Computed values

| Crystal | Symmetry | Theory | Calculated band gap [eV] |
|---|---|---|---|
| Cs₂AlH₄F | P4/mmm, #123 | M05-2X | 4.76 |
| orthorhombic SiAs₂ | Pbam, #55 | evGW0@r²SCAN | 1.71 |
| NbWMo4 | Cmm2 | HISS | 0.00 |
| ScSb₃Se₄Te₂ | Pm, #6 | HSE06+D3 | 1.03 |